Computed values

The metal atom (of those within 4 Å) whose 1s level changes most at interstitial H (charge +1) in In-Ga-Zn oxide (amorphous, 3:1:1 metal atomic ratio) was studied in r2SCAN ΔSCF (remark: not checked against measurements; a learned potential made the glass; without the cell's charged background, about 0.2 eV higher per unit of positive charge; some sites aren't minima in HSE06; some sites include a lasting rearrangement of the glass), where its average In 3d binding energy shift for 22 sites occupied by In, with respect to the In average in the defect-free film equals 0.22 eV, its In 3d binding energy minus its mean value in the defect-free film (minimum over 22 In sites) equals -0.37 eV, its In 3d core-level shift (CLS) from the mean In 3d BE of the defect-free film, maximum across the 22 sites that are In equals 0.68 eV, its ΔE<sub>B</sub>(In 3d) relative to the In average in the defect-free film (mean of the 8 sites coordinated to 5 O) equals 0.36 eV and its ΔE<sub>B</sub>(In 3d) relative to the In average in the defect-free film (mean of the 13 sites coordinated to 6 O) equals 0.12 eV.
Within LAK ΔSCF on r2SCAN geometries, an In atom (neighbours O at 2.11, 2.14, 2.17, 2.17, 2.20 and 2.35 Å; nearest metal Ga at 3.17 Å) in amorphous In-Ga-O with In:Ga = 1:5 (defect-free, quenched sample 8) (remark: not checked against measurements; a learned potential made the glass) is found to have an In 3d BE shift vs. mean In BE of the defect-free film of -0.26 eV.
A Te monovacancy neighboring Cd-site In in zinc-blende cadmium telluride (F-43m, #216) (charge +1, atom: In with 3 Te at 3.11 Å, part of the defect) was studied in PBEsol ΔSCF on r2SCAN geometries (remark: such values missed their lab check, which had only other elements), where its In 3d core-level shift with respect to In_Cd in the +1 charge state equals -0.65 eV.
An In atom (neighbours O at 2.03, 2.07, 2.20 and 2.21 Å; H at 1.86 Å; nearest metal Ga at 3.10 Å; 1.86 Å from the defect) at interstitial H (charge -1; as H on metal; nearest metals In at 1.9 Å, In at 2.2 Å, In at 2.7 Å, In at 2.8 Å and Ga at 2.9 Å) in amorphous In-Ga-Zn oxide (In:Ga:Zn = 3:2:1) was studied in LAK ΔSCF on r2SCAN geometries (remark: not checked against measurements; a learned potential made the glass; usually not the lowest form at this charge; without the cell's charged background, about 0.2 eV higher per unit of positive charge), where its In 3d BE shift vs. mean In BE of the defect-free film equals -0.17 eV.